DFT results

We ran r2SCAN+rVV10 with HSE06 band edges on antisite sulfur on the mercury sublattice (S_{Hg}) in MgHg₂S₃ (Imm2) (in the growth limit that most favours this defect) (remark: further charges may be stable) and found that its formation energy (EF = Eg/2) is 1.89 eV.
We ran r2SCAN with HSE06 band edges on a neodymium dopant on a calcium site (Nd_{Ca}) in KCaF₃ (Pnma) (in the growth limit that most favours this defect) and found that its formation energy (EF = Eg/2) is -1.95 eV.